Calculated properties

r²SCAN+U+rVV10 gives orthorhombic W2HI5 [Amm2] a net magnetization of 0.00 μB/atom.

HSE06+D3 predicts that orthorhombic SnClF [Pnma] has a net magnetization of 0.00 μB/atom.

r2SCAN predicts that Zr3Cd [I4/mmm] has a net magnetization of 0.00 μB/atom.

r²SCAN+rVV10 gives orthorhombic Cs2AgInAs2 [Pmma] a net magnetization of 0.00 μB/atom.

r2SCAN gives orthorhombic Ni2SnGe [Pmn21] a net magnetization of 0.00 μB/atom.

r2SCAN gives cubic Ba2CdPb [Fm-3m] a net magnetization of 0.00 μB/atom.

BEEF-vdW predicts that monoclinic Y2ZnGe [P21/m] has a net magnetization of 0.00 μB/atom.

r²SCAN+rVV10 predicts that tetragonal K2Se [P42/mnm] has a net magnetization of 0.00 μB/atom.